First-principles data

* pristine TiN(100), surface Ti atom (bonded to 5 N, and to Cl of the adsorbate; 0.1 Å below the adsorbate-free surface's top heavy atom; one of 4 alike) beside intact adsorbed HfCl4, coverage = 0.86/nm2: PBEsol ΔSCF on r2SCAN+rVV10 geometries (remark: its lab check passed, but had no case like this; its calibration, in a metal, may not carry over) core-level Ti 2p3/2 binding energy (from the Fermi level, calibrated to one measured line) 454.78 eV